First-principles data

gallium zinc oxide (amorphous, 1 Ga per 1 Zn), Ga atom (neighbours O at 1.86, 1.92 and 1.93 Å; nearest metal Zn at 2.87 Å; 1.84 Å from the defect) with the most spin in its sphere at an O vacancy holding one H (charge 0; as H on metal; the missing O was bonded to 2 Ga and 2 Zn; nearest metals Ga at 1.8 Å, Ga at 1.8 Å, Zn at 2.3 Å, Zn at 2.3 Å and Zn at 3.5 Å) by LAK on r2SCAN geometries (remark: a learned potential made the glass; this form is never the stable one in HSE06) -> s-projected atomic spin population (PAW sphere) 0.154 electrons, p-projected spin density integrated over the atomic PAW sphere 0.099 electrons, d-orbital spin population in the atom's PAW sphere 0.007 electrons